DFT results

| formula | space group | system | functional | remark | result | expt. |
|---|---|---|---|---|---|---|
| orthorhombic Sn2Cu3Ag3 | Pmm2, orthorhombic | - | revPBE | doubtful: it includes the strain energy of another functional's geometry | formation energy 0.06 eV atom⁻¹ | - |
| rhombohedral NiPtFeMn | R3m, rhombohedral | (11-20) surface, 6.7 Å slab | DFT-PBEsol | not the ground state | theoretical bandgap 0.00 eV | - |
| orthorhombic GaCuS2 | Pmn21, orthorhombic | (100) surface, 3.8 Å slab | DFT-PBE | - | avg. NN distance r_NN 2.217 angstrom; film thickness measured between the outermost atomic centers 2.415 angstrom; shortest nearest-neighbor distance 2.191 angstrom | - |
| NaAgGeS3 | P21 | - | DFT-PBEsol | - | CBM effective mass 0.26 mₑ | - |
| orthorhombic AlLaO3 | Imma, orthorhombic | - | DFT-PBEsol | - | mean electronic dielectric constant ε_∞ 4.756; direction-averaged n(0) 2.181 | AlLaO3 (phase not stated): electronic permittivity 4, refractive index 4.98 (at 299792 nm, at 1 THz) |
| rhombohedral Ga6P5As | R3, rhombohedral | point defect Al_{Ga} (site 3 of 4), on 1 of 12 sublattice sites | DFT-PBE | - | cell length a 6.769 angstrom; c lattice constant 19.32 angstrom; average distance from the dopant site to its 4 nearest neighbors 2.390 angstrom; volume change per atom 0.064 % | - |
| NiPtSi2 | - | (010) slab, ~12 Å thick, indexed on the ordered crystal's axes | DFT-r2SCAN | - | density of electronic states g(E) within roughly 0.2 eV on either side of the Fermi level 0.460 states/eV per atom | - |
| fluorite-type CoSi2 | Fm-3m, cubic | (111) surface, 9.3 Å slab | DFT-PBE | - | density of electronic states g(E) within roughly 0.2 eV on either side of the Fermi level 0.673 states/eV per atom | - |
| HfZr4C2N3 | Cm | - | DFT-PBEsol | - | density of electronic states g(E) within roughly 0.4 eV on either side of the Fermi level 0.259 states/eV per atom | - |
| rhombohedral AlLiPI | R3m, rhombohedral | point defect Mg_{Li}, on 1 of 7 sublattice sites | DFT (LDA) | - | ΔE_sub -0.61 eV | - |
| monoclinic GaLiCs2HF5 | Cm, monoclinic | - | DFT-PBEsol | - | CBM effective mass 1.18 mₑ | - |
| hexagonal WNbS4 | P-6m2, hexagonal | neutral point defect W_{Nb}, supercell size: 24 atoms | DFT-r2SCAN | - | density of electronic states g(E) within roughly 0.4 eV on either side of the Fermi level 0.259 states/eV per atom | - |
| ordered NbS0.5Te1.5 | - | two-dimensional (2D) nanosheet | r2SCAN+rVV10 | - | theoretical bandgap 0.00 eV | - |
| GaAl3Te2SeS | - | two-dimensional (2D) nanosheet | HSE06+D3(BJ) | - | theoretical bandgap 2.51 eV | - |
| Ge2SiC3 | Cm | (010) surface, 6.4 Å film | DFT-PBE | - | surface energy 0.99 J/m^2 | - |
| hexagonal BiAu2In | P-6m2, hexagonal | point defect Al_{In}, on 1 of 8 sublattice sites | DFT-r2SCAN | doubtful | density of electronic states g(E) within roughly 0.4 eV on either side of the Fermi level 0.339 states/eV per atom | - |
| monoclinic In5AlPAs5 | Pm, monoclinic | - | DFT-PBEsol | - | theoretical bandgap 0.00 eV | - |
| MnFeP2 | Pmn21 | (010) surface, 5.2 Å film | DFT-PBEsol | - | density of electronic states g(E) within roughly 0.2 eV on either side of the Fermi level 0.910 states/eV per atom; DOS spin polarization near E_F -34.64 %; maximum local spin moment 2.158 μB | - |
| triclinic Al5PAs3Sb | P1, triclinic | neutral point defect Al_{i}, supercell size: 30 atoms | rev-vdW-DF2 | - | theoretical largest spacing between adjacent energy levels near the Fermi level 0.280 eV; theoretical electronic gap between occupied and empty levels 0.000 eV | - |
| cubic Zn3AgTiP4 | P-43m, cubic | point defect S_{P}, on 1 of 16 sublattice sites | PET-OMat-S (machine-learned potential) | - | ΔE_sub -1.58 eV | - |
| 3C-SiC | F-43m | - | DFT-PBE | - | G_Hill 186.6 GPa; polycrystalline Young's modulus (Hill) 433.2 GPa; elastic constant C11 383.6 GPa; elastic constant C12 127.2 GPa; elastic constant C44 240.1 GPa; Poisson's ratio from the Hill-averaged bulk and shear moduli 0.161 | shear modulus 168 GPa (β, ZnS type), Young's modulus 420 GPa (β), C11 395 GPa (3C, single crystal), C12 142 GPa (cubic), C44 256 GPa (β, single crystal, 298 K), Poisson's ratio 0.19 (β) |
| rhombohedral BiSb3Sn4O14 | R-3m, rhombohedral | - | LAK | - | CBM effective mass 0.41 mₑ | - |
| thortveitite-type Sc2Si2O7 | - | - | GW (G₀W₀@PBE) | - | theoretical bandgap 7.32 eV | - |
| trigonal Sr2H3I | P-3m1, trigonal | (11-20) surface, 10.6 Å slab | DFT-r2SCAN | - | valence band maximum below the vacuum level 3.79 eV | - |